DFT results

Formula; Space group; System; Theory; Work function [eV]
Pt2CuB; Immm; (100) facet; DFT (r2SCAN); 4.87
Ni3Sn-type lanthanum trialuminide; -; (10-10) facet; DFT (r2SCAN); 2.80
HfTi2Si6; Cmcm; (131) facet; DFT (r2SCAN); 4.29
YRh5; P6/mmm; (11-22) surface; DFT (r2SCAN); 4.33
L21 Rh2MnSi; -; (211) facet; DFT (r2SCAN); 4.23
Ta4PtZn2; Cmmm; (100) facet; DFT (r2SCAN); 4.74
InTi4N5; R-3m; (0001) facet; DFT (r2SCAN); 3.98
ZrGa2Al; I4/mmm; (111) surface; DFT (r2SCAN); 4.00
hexagonal Laves phase zirconium dialuminide; -; (21-30) facet; DFT (r2SCAN); 3.98
V3O7 (trivanadium heptoxide); C2; (001) facet; DFT (r2SCAN); 5.39
Sc2CoRhGe2; P2_1/m; (10-1) facet; DFT (r2SCAN); 3.42
SrCu2MnN2; P4/nmm; (103) facet; DFT (r2SCAN); 3.50
Ta4GeC3; P63/mmc; (10-10) surface; DFT (r2SCAN); 3.65
Zr4CoNi3Ge4; P-43m; (100) facet; DFT (r2SCAN); 3.89
Ba2LaCu4; R-3m; (0001) facet; r2SCAN+rVV10; 2.62
V2MoC3; C2/m; (10-1) facet; DFT (r2SCAN); 4.28